DFT results

When trigonal PtK2C2 [P-3m1] is calculated with PET-OMAD-S (machine-learned potential), the formation energy is 0.0 eV/atom.
We ran MACE-MPA-0 (machine-learned potential) on Co2Ni2SiGe3 [Pm] (1 + 1 superlattice) and found that its volume is 13 Å³/atom.